First-principles data

Q: What does GGA-PBE give for a vanadium substitutional on Pt (site 1 of 3) in a sheet of Pt4SSe7 (substitution level 1/8) (remark: doubtful)?
A: The ionization energy is 5.14 eV.

Task: estimate the GGA-PBEsol result for the point defect Sn(In) in a sheet of bismuth indium sulfide (BiInS3) (substitution level 1/7) (remark: doubtful).
Answer: ionization energy 5.23 eV

Task: estimate the r²SCAN result for a (11-20) slab of Al2NP (space group R3m) (t_film = 5.2 Å).
Answer: ionization energy 5.40 eV

Q: What does GGA-PBEsol give for a (11-20) slab of strontium calcium oxide (SrCaO2) (space group P-6m2) (t_film = 6.8 Å)?
A: The ionization energy is 2.22 eV.

Q: What does LDA give for a sheet of Sb4SeS5 (remark: doubtful)?
A: The ionization energy is 6.23 eV.

Task: estimate the HSE result for a (11-20) slab of GaInPAs (space group R3m) (t_film = 8.1 Å).
Answer: ionization energy 5.49 eV

Q: What does PBE+D3 give for a (11-20) film of InGaNAs (about 8 Å thick (on the ordered crystal's own axes))?
A: The ionization energy is 5.08 eV.

Task: estimate the HSE06@PBE result for the (10-10) surface of InAlO3 (space group P63/mmc) (11.3 Å film).
Answer: ionization energy 6.82 eV

Task: estimate the GGA-PBE result for a (001) slab of zincospiroffite (Zn2Te3O8) (t_film = 5.8 Å).
Answer: ionization energy 5.78 eV

Q: What does HSE03 give for a (010) slab of niobium vanadium oxide (NbVO5) (space group Cm) (t_film = 9.2 Å)?
A: The ionization energy is 7.58 eV.

Task: estimate the PBE0@PBE result for a (001) slab of magnesium zinc oxide (Mg2ZnO3) (space group I4/mmm) (t_film = 6.3 Å).
Answer: ionization energy 6.46 eV

Q: What does GGA-PBEsol give for a (100) slab of Tl2Ag2AsCl (space group Pmn2_1) (t_film = 6.9 Å)?
A: The ionization energy is 4.54 eV.